{"formula": "Ru(0001) surface covered by disordered RuO2 with 3.8 OH/nm² (Ru native-oxide model)", "case": "reaction AlMe2(OiPr) → C5H12AlO* + H* (by C-H scission; AlMe2(OiPr) = isopropoxodimethylaluminium), 1.57 nm² cell", "xc": "r²SCAN+rVV10", "remark": "not checked against measurements; a structure isn't fully relaxed; one patch of a glass that a learned potential made; other bonds change too; the reference surface relaxed to a lower form", "ΔE_rxn (separated reactants → adsorbed products) [eV]": -2.60}
{"formula": "amorphous HfO2 bearing 6.7 fluorine atoms per square nanometer", "case": "methoxo(methyl)bis(methylcyclopentadienyl)hafnium adsorbed, 1.19 nm² cell", "xc": "transition-state theory on ωB97M-V//r²SCAN+rVV10", "remark": "not checked against measurements; one patch of a glass that a learned potential made; the slab has a lower form", "Arrhenius activation energy of molecular desorption at 250 °C [eV]": 2.06, "lg(k_des/s⁻¹), molecular desorption, T = 150 °C": -4.0, "lg(k_des/s⁻¹), molecular desorption, T = 250 °C": 0.7, "lg(k_des/s⁻¹), molecular desorption, T = 350 °C": 3.9, "lg(k_des/s⁻¹), molecular desorption, T = 450 °C": 6.2}
{"formula": "bare W(110)", "case": "tris(dimethylamino)silane adsorbed on a full inhibitor layer of aniline (bound by aniline → C6H6N* + ½ H2; 2.7 per nm²), 1.48 nm² cell, gas at 10 Pa", "xc": "transition-state theory on rev-vdW-DF2//r²SCAN+rVV10", "remark": "not checked against measurements; with estimated vibrations", "log10 θeq of the intact molecule at 250 °C, neglecting reactions": -8.1}
{"formula": "bare TiN(100) surface", "case": "reaction [C4H11O3Si]* + Mo(CO)6 → [C4H11O3Si]Mo(CO)5* + CO at a full inhibitor layer of butyltrihydroxysilane (bound by Si(nBu)(OH)3 → SiC4H11O3* + ½ H2; 5.6 per nm²), 1.78 nm² cell", "xc": "r²SCAN+rVV10", "remark": "not checked against measurements; from a constrained structure, not a true saddle", "ETS relative to the separated reactants [eV]": 6.13, "Ea from the adsorbed state [eV]": 6.45}
{"formula": "hydroxylated h-La2O3(0001) with 10.0 OH nm⁻²", "case": "reaction [C6H6N]* + MoO2Cl2 → Cl* + [C6H6N]MoO2Cl at a full inhibitor layer of aniline (bound by aniline + OH* → C6H6N* + H2O; 3.3 per nm²), less one molecule per cell,, 1.20 nm² cell", "xc": "HSE06-D3(BJ)//r²SCAN+rVV10", "remark": "not checked against measurements; the slab has a lower form; the surface has many forms, and lower ones may exist", "reaction energy between isolated reactants and isolated products [eV]": -0.75}
{"formula": "amorphous SiO2 with 4.1 OH per nm²", "case": "reaction [C6H5O]* + HfCl4 → Cl* + [C6H5O]HfCl3 at a full inhibitor layer of phenol (bound by phenol + OH* → C6H5O* + H2O; 4.1 per nm²), less one molecule per cell,, 1.45 nm² cell, gas at 10 Pa", "xc": "transition-state theory on ωB97M-V//r²SCAN+rVV10", "remark": "not checked against measurements; an unconfirmed saddle; one patch of a glass that a learned potential made; the slab has a lower form; with estimated vibrations", "log10 of the surface reaction rate constant relative to the adsorbed state, k in s⁻¹, T = 250 °C": 0.0}
{"formula": "amorphous MoO3 with 4.1 OH per nm² (a model of molybdenum's native oxide)", "case": "reaction Ru(EtCp)2 → C14H17Ru* + H* (by C-H scission; Ru(EtCp)2 = bis(ethylcyclopentadienyl)ruthenium) at a full inhibitor layer of 3-hexyne (bound by hexyne + H* → C6H11*; 2.7 per nm²), 1.46 nm² cell, gas at 10 Pa", "xc": "transition-state theory on HSE06-D3(BJ)//r²SCAN+rVV10", "remark": "not checked against measurements; a higher saddle may lie on the way; no saddle was found; one patch of a glass that a learned potential made; the products lie above the transition state; with estimated vibrations", "lg(rf / s⁻¹) per site, reverse reaction excluded, T = 250 °C": 1.8}
{"formula": "bare copper(111)", "case": "HfCl4 adsorbed on a full inhibitor layer of CF3C2H4SH (bound by CF3C2H4SH → C3H4SF3* + ½ H2; 6.1 per nm²), less one molecule per cell,, 1.48 nm² cell", "xc": "transition-state theory on r²SCAN+rVV10", "remark": "not checked against measurements; the reference layer relaxed to a lower form; with estimated vibrations", "lg(k_des/s⁻¹), molecular desorption, T = 150 °C": 12.5}